Computed values

Calculations on Li incorporated on the Ga sublattice (Li_Ga) in GaN (gallium mononitride) (charge state -2) with PBEsol yield a distance between Li and its 3 nearest N neighbours of 2.01 Å, a radial force constant k_r between Li and each of its 3 nearest N neighbours of 2.2 eV/Å², a Li–N distance (4th nearest N atom) of 2.03 Å and a Li–N stretching force constant for the 4th nearest N atom of 1.9 eV/Å².